With r2SCAN, we obtain for Tl2YNpO6 (Fm-3m) an electrons per atom (filled shells, Tl 6s) of 1.8, a band centre from the valence band top (filled shells, Tl 6s) of -3.14 eV, an electrons per atom (filled shells, Tl 6p) of 0.5, a band centre from the valence band top (filled shells, Tl 6p) of -3.27 eV, an electrons per atom (filled shells, Y 4d) of 1.2 and a band centre from the valence band top (filled shells, Y 4d) of -3.64 eV.